Q: What does r2SCAN+rVV10 give for Bi$_8$Te$_3$ (R-3m) (remark: may be too low, without LO-TO splitting)?
A: The high-frequency edge of the phonon DOS is 135 1/cm.

Q: What does r²SCAN give for SrCaTi2N4 (P4mm)?
A: The rms vibrational amplitude of strontium along a single axis at T = 0 K is 0.039 Å, the rms vibrational amplitude of calcium along a single axis at T = 0 K is 0.054 Å, the rms vibrational amplitude of titanium along a single axis at T = 0 K is 0.036 Å and the rms vibrational amplitude of nitrogen along a single axis at T = 0 K is 0.060 Å.